Simulation summary

formula & symmetry & theory & remark & result \\
\hline
H$_{7}$Si$_{14}$C$_{14}$O$_{3}$ & R$\bar{3}$, #148 & DFT (r2SCAN) & - & crystal density 2.65 g cm⁻³; formation energy ΔE$_{cp}$ relative to the most competing phases 54 meV atom⁻¹; energy of cohesion 5.74 eV atom⁻¹ \\
Ga6Te5Se & P-62m & r2SCAN+rVV10 & - & volume per atom 29 Å3/atom \\
W5RuOsIr5 & P2/m & DFT (r2SCAN) & - & crystal density 20.45 g cm⁻³; formation energy ΔE$_{cp}$ relative to the most competing phases 39 meV atom⁻¹; energy of cohesion 7.73 eV atom⁻¹; N(E$_{F}$) 0.57 per eV per atom \\
CoGe$_{2}$Rh (101) & Pmn2$_{1}$, #31 & RPBE & on the second side of (101), nearest to Co & DFT-RPBE H$_{2}$ dissociation barrier starting from the gas-phase molecule 0.13 eV \\
Cd$_{4}$S$_{3}$Se & I$\bar{4}$2m, #121 & DFT (r2SCAN) & - & ΔH$_{f}$ -0.8 eV atom⁻¹ \\
NNaO$_{3}$ (001) & P2$_{1}$/m, #11 & r2SCAN+rVV10 & perhaps lowered by a distortion & surface energy 0.2 J/m² \\
F$_{6}$GeTi & P$\bar{1}$, #2 & DFT (r2SCAN) & - & crystal density 3.16 g cm⁻³; formation energy ΔE$_{cp}$ relative to the most competing phases -12 meV atom⁻¹; energy of cohesion 4.83 eV atom⁻¹ \\
Al$_{2}$CS & Pmc2$_{1}$, #26 & DFT (r2SCAN) & - & magnetic moment 0.0 μB per atom \\